Computed values

- HfO$_2$ (#29), +0.5% uniaxial strain along [100]: hybrid DFT (HSE06) computed bandgap 6.1 eV; vs experimental value: unstrained HfO2 (phase not stated): band gap = 5.8 eV (approximate value)